Zr7N8 in P-1, interstitial Br by r²SCAN → relaxation volume of one Br interstitial 12.6 Å³, Br-induced change in net cell magnetic moment (one atom added) 0.00 μB
Mn₃CoSi₄ in R3, interstitial Br by r²SCAN (remark: with one Si atom pushed out of its site) → relaxation volume of one Br interstitial 26.1 Å³
Cs₂K₂TeO₅ in P4₂/mnm, interstitial Br by r²SCAN → relaxation volume of one Br interstitial 39.6 Å³, Br-induced change in net cell magnetic moment (one atom added) 0.97 μB
GaSi₃C₃N in Pm, interstitial Br by r²SCAN → relaxation volume of one Br interstitial 23.7 Å³, Br-induced change in net cell magnetic moment (one atom added) 1 μB
HfTa₂N in P4/nmm, interstitial Br by r²SCAN (remark: with one N atom pushed out of its site) → relaxation volume of one Br interstitial 19.5 Å³
A15 Nb₃Si in Pm3̄n, interstitial Br by r²SCAN → relaxation volume of one Br interstitial 26.8 Å³, Br-induced change in net cell magnetic moment (one atom added) 0.00 μB
CaAu3Ga3 in P21/m, interstitial Br by r²SCAN (remark: with one Ga atom pushed out of its site) → relaxation volume of one Br interstitial 37.8 Å³
wolframite-type ScNbO4 in P2/c, interstitial Br by r²SCAN (remark: with one O atom pushed out of its site) → relaxation volume of one Br interstitial 15.5 Å³